Calculated properties

Mg4Se3S in R3m, element: Mg by GGA-PBEsol (remark: with PBEsol standing in) -> largest magnetic shielding span of magnesium-25 2 ppm